Calculated properties

A lead self-interstitial (Pbᵢ) in trigonal PbAs₂O₆ in P3̄1m, no. 162 was studied in r2SCAN with HSE06 band edges (remark: further charges may be stable), where its (0/+) charge transition level below the CBM equals 0.68 eV.
Within r2SCAN with HSE06 band edges, a cobalt substitutional on barium (Co_Ba) in orthorhombic Ba₄B₂ON₄ in Cmce, no. 64 (8f site at (0, 0.19, 0.31)) is found to have a (3−/2−) charge transition level below the CBM of 0.09 eV.